crystal	space group	theory	calculated least direct gap [eV]
NiSc2TiO6	R3, no. 146	DFT-HSE06	4.66